## CaZnP2O7 [P21/c]
r2SCAN shifted to the HSE06 gap results
principal refractive index at 589 nm (axis nearly normal to the ab plane): 1.65
RI at 589 nm (along b): 1.65
refractive index at 589 nm for light polarized at 7° to a: 1.67

## SrCa2P2 [P-3m1, no. 164]
r2SCAN+rVV10 shifted to the HSE06 gap results
RI at 589 nm (polarization ⊥ c): 2.72
n (E ∥ c, λ = 589 nm): 2.77